Calculated properties

| crystal | system | functional | remark | result |
|---|---|---|---|---|
| Cl substituting for Si at the metastable form of the coincidence interface of Si-terminated NiSi2(111) with N-terminated TiN(111) | solute on an Si site, 1.8 Å from the interface, 0.88 nm²/solute, 7:12 matched surface cells, rotated 10.9°, TiN strained by -2.8%/-2.8% | r2SCAN | not checked against measurements; an idealized interface, with no sites tried inside the TiN; the clean interface may be only metastable; the solute relaxes over 1 Å off that site | E_seg vs. substitutional solute in bulk NiSi2 (E_seg < 0: segregation favored) -1.82 eV |
| Al replacing Si at the coincidence interface between Si-terminated NiSi2(111) and Si-terminated 3C-SiC(111) | solute on an Si site, 1.1 Å from the interface, 1.13 nm²/solute, 9:13 matched surface cells, rotated 13.9°, SiC strained by 2.9%/2.9% | r2SCAN | not checked against measurements; an idealized interface, with no sites tried inside the SiC | E_seg vs. substitutional solute in bulk NiSi2 (E_seg < 0: segregation favored) 0.85 eV |
| Cu substituting for Ni at the Σ5 (210)[001] symmetric tilt grain boundary in fluorite NiSi2 | area per solute atom of 1.30 nm² | PBEsol | not checked against measurements | E_seg,min (from a substitutional site in bulk NiSi2, negative if bound) -1.08 eV |
| S substituting for Ni at the coincidence interface of Si-terminated NiSi2(111) with Ta-terminated WC-type TaN(0001) | one solute atom per 0.88 nm², matched at 7:12 surface cells, rotated by 10.9°, TaN strained by -1% and -1% | r2SCAN | not checked against measurements; an idealized interface, with no sites tried inside the TaN; the solute relaxes over 1 Å off that site | E_seg,min (from a substitutional site in bulk NiSi2, negative if bound) -2.43 eV |